First-principles data

* CH2N4 (space group P1): rev-vdW-DF2 volume 10.2 Å³ per atom
* Hg5Mg2S5Se2 (space group Cm): PET-OMat-S (machine-learned potential) volume 26.8 Å³ per atom